When Cs2K3OsO6 [C2/m] is calculated with DFT (r2SCAN), the Os–O nearest-neighbor distance is 1.86 Å, the K–O nearest-neighbor distance is 2.58 Å and the Cs–O nearest-neighbor distance is 2.94 Å. When CuAgK2Cl4 [Imma, #74] is calculated with r²SCAN+rVV10, the Cu–Cl nearest-neighbor distance is 2.17 Å, the Ag–Cl nearest-neighbor distance is 2.43 Å and the K–Cl nearest-neighbor distance is 2.94 Å. When NiMg [P63/mmc, #194] is calculated with DFT (r2SCAN), the dNN(Ni–Ni) is 2.36 Å, the Mg–Ni nearest-neighbor distance is 2.50 Å and the dNN(Mg–Mg) is 2.83 Å. When Cu5Mn2O10 [P-1] is calculated with r²SCAN+U, the Mn–O nearest-neighbor distance is 1.64 Å and the Cu–O nearest-neighbor distance is 1.89 Å. We ran r²SCAN+rVV10 on IrPd2Se6 [C2/m, #12] and found that its Ir–Se nearest-neighbor distance is 2.48 Å and its Pd–Se nearest-neighbor distance is 2.51 Å. We ran r²SCAN+rVV10 on AuAgSe [P21, #4] and found that its Au–Se nearest-neighbor distance is 2.48 Å and its Ag–Se nearest-neighbor distance is 2.62 Å. We ran DFT (r2SCAN) on Pt6BBi2 [C2/m] and found that its Pt–B nearest-neighbor distance is 2.24 Å and its Pt–Bi nearest-neighbor distance is 2.89 Å. When CuErSrTe3 [Cmcm, #63] is calculated with r²SCAN+rVV10, the Cu–Te nearest-neighbor distance is 2.63 Å, the Er–Te nearest-neighbor distance is 3.02 Å and the Sr–Te nearest-neighbor distance is 3.33 Å. We ran DFT (r2SCAN) on Ca3Si2 [P4/mbm, #127] and found that its dNN(Si–Si) is 2.40 Å and its Ca–Si nearest-neighbor distance is 3.14 Å. We ran DFT (r2SCAN) on AgSr2LiO4 [P4/mmm, #123] and found that its Ag–O nearest-neighbor distance is 2.01 Å, its Li–O nearest-neighbor distance is 2.03 Å and its Sr–O nearest-neighbor distance is 2.64 Å. When SnSbO4 [I41md, #109] is calculated with DFT (r2SCAN), the Sb–O nearest-neighbor distance is 2.09 Å and the Sn–O nearest-neighbor distance is 2.09 Å. When GaRh2O6 [P42/mnm] is calculated with DFT (r2SCAN), the Rh–O nearest-neighbor distance is 1.93 Å and the Ga–O nearest-neighbor distance is 1.95 Å. When ZnAs [Cm, #8] is calculated with DFT (r2SCAN), the Zn–As nearest-neighbor distance is 2.41 Å. When Ra2PbTeO6 [Fm-3m] is calculated with DFT (r2SCAN), the Te–O nearest-neighbor distance is 1.94 Å, the Pb–O nearest-neighbor distance is 2.43 Å and the Ra–O nearest-neighbor distance is 3.10 Å. We ran DFT (r2SCAN) on Sn2Zn2Y [Cmcm, #63] and found that its dNN(Zn–Zn) is 2.58 Å, its Zn–Sn nearest-neighbor distance is 2.81 Å, its dNN(Sn–Sn) is 3.07 Å and its Y–Sn nearest-neighbor distance is 3.12 Å. When TiNb3(PO4)6 [P1] is calculated with r²SCAN+U, the P–O nearest-neighbor distance is 1.49 Å, the Nb–O nearest-neighbor distance is 1.94 Å and the Ti–O nearest-neighbor distance is 1.98 Å.